We ran r2SCAN+D3(BJ) on Bi2OS2 (P4/nmm, no. 129) (-0.75% (001) biaxial strain) and found that its average volume per atom is 21.5 A^3/atom.